Computed values

- tetragonal Ni8Zr7Ti (I4/mmm, #139): EAM (force field) bulk modulus 131 GPa
- monoclinic AlIn3Ga4P6Sb2 (Pm, #6): PET-OMat-S (machine-learned potential) bulk modulus 59 GPa
- monoclinic InGa2Te3 (Cm, #8): rVV10 bulk modulus 25 GPa
- hexagonal ZrPtGe (P6_3mc, #186): PBEsol bulk modulus 156 GPa
- BeZn3Se4 (P-43m): r²SCAN bulk modulus 69 GPa
- orthorhombic TaMo2BC (Pmc2_1, #26): PET-MAD-S 1.6 (machine-learned potential) bulk modulus 282 GPa
- tetragonal MgPdAu6 (I4/mmm, #139): PBEsol bulk modulus 158 GPa
- monoclinic AcCN2F (P2_1/m, #11): PBEsol bulk modulus 81 GPa
- triclinic Zr8OsRu (P-1, #2): PBEsol bulk modulus 121 GPa
- tetragonal Ti2VC3 (I4/mmm, #139): PBEsol bulk modulus 286 GPa
- rhombohedral AgCuF6 (R-3, #148): SevenNet-0+D3(BJ) (machine-learned potential) bulk modulus 24 GPa
- rhombohedral InAl3P3Sb (R3m, #160): PBEsol bulk modulus 71 GPa